IrPdB (iridium palladium boride) (Fdd2) / r2SCAN with spin-orbit coupling / mean spin-splitting energy ⟨ΔE⟩ at E_F (r²SCAN) 78 meV
Y4Au3Ge (Pmm2) / r2SCAN with spin-orbit coupling / mean spin-splitting energy ⟨ΔE⟩ at E_F (r²SCAN) 71 meV
ScHfN (scandium hafnium nitride) (P3m1) / r2SCAN with spin-orbit coupling / mean spin-splitting energy ⟨ΔE⟩ at E_F (r²SCAN) 87 meV